| Crystal | System | Method | Remark | Charge-state transition level (−/0) referenced to the VBM [eV] | Charge-state transition level (−/0) under the CBM [eV] |
|---|---|---|---|---|---|
| m-hafnium(IV) oxide | Zr atom occupying a Hf lattice site complexed with a vacant O site, O site, CN = 4 (Hf), d_avg = 2.20 Å, M = 0 μB (q = 0), 1 μB (q = -1) | HISS | this method missed its lab check | 5.87 | 0.71 |